Simulation summary

PBEsol+DMFT gives the (100) surface plane of LaTiPt2Zn (I-4m2) (4.0 Å film) a calculated Eg of 0.00 eV. HISS+SOC predicts that the (11-20) surface of Ba4SiGe (R-3m) (13.9 Å film) has a calculated Eg of 0.15 eV.